Calculated properties

| Crystal | Symmetry | System | Method | Result |
|---|---|---|---|---|
| MoS6Se2W3 | P3m1, trigonal | uniaxial [11-20] strain of -1.5% | optB88-vdW | orientationally averaged effective hole mass (harmonic average) 0.844 m_0; ΔE vs. the undeformed cell 2.917 meV/atom; uniaxial tensile stress (negative in compression) -3.320 GPa |
| MgZnHgTe3 | Imm2 | +2% biaxial strain in the (001) plane, other dimensions held | SCAN | orientationally averaged effective hole mass (harmonic average) 0.186 m_0 |